First-principles data

Formula, Space group, Method, Remark, Average electron effective mass [m_e]
rhombohedral CdPbSTe, R3m, r²SCAN, -, 0.18
cubic rubidium hexafluorogermanate, -, GLLB-SC, "doubtful: the pseudopotential, basis or grid may have caused an error", 1.00
rhombohedral AsLaO3, R3m, r2SCAN+D3(BJ)-ATM, -, 1.03
BeHg4Se5, I-4, HSE, -, 0.05
monoclinic Ga2NbO8Ta, P2, HSEsol+SOC, -, 0.99
tetragonal BeCa3N2O, P4/mmm, LDA, doubtful, 0.62
Bi4As2Se3, P-3m1, optB86b-vdW, -, 0.09
Y2Pd2O5, P42/m, WC, -, 1.31
orthorhombic CaOS3Sr3, Amm2, AM05, -, 0.56
tetragonal Be2P4SiSn, I-4, r²SCAN, -, 0.33
monoclinic Br2Cl4GaGeRb, C2, SCAN+rVV10, -, 0.95
monoclinic AlAsGa3Sb3, Pm, TASK, -, 0.05
Sr4B2O6BrCl, P3m1, GGA-PBEsol, -, 0.47
rhombohedral Ba3In4O9, R-3, GGA-PBEsol, -, 0.25
rhombohedral Cs3PS3, R3m, MS0, -, 0.88
hexagonal LuO3Sc, P-6m2, LDA, -, 0.43
monoclinic AlAs5GaInSb2, Cm, r²SCAN, doubtful: the gap is so narrow that the bands may be inverted, 0.92
trigonal CdGa2HfO6, P-3m1, LDA, -, 0.29
orthorhombic Al2GaN4Y, Pmm2, optB88-vdW, -, 0.56
rhombohedral MgPb3S2Se2, R3m, HSE, -, 0.26
monoclinic K2Pb2S3, C2/m, GGA-PBEsol, -, 0.71
tetragonal F2Ga2MoO8W, P-4m2, GGA-PBEsol, -, 1.41
rhombohedral Al2Bi3GaH3Rb3, R3, TASK, -, 0.08
monoclinic Ge5SrTe6, C2/m, GGA-PBEsol, doubtful, 0.11
monoclinic Al2AsIn2PSb2, C2, GGA-PBEsol, -, 0.07
monoclinic ordered AlI0.5Br0.5, C2/m, HSE06+D3(BJ), -, 0.54
Ga2SnS, I-42d, TM, -, 0.05
trigonal NaAlMo2O8 (sodium aluminum molybdate), P-3m1, mBEEF, doubtful, 2.82
rhombohedral HfI6Li2, R-3, r2SCAN+D3(BJ), -, 1.57
tetragonal BNaO4Ti, I-4, r²SCAN, -, 4.54
tetragonal Cl4CsH2Rb, I422, PBEsol+D3(BJ), -, 0.42
trigonal Ba3STe2, P-3m1, GLLB-SC, -, 0.41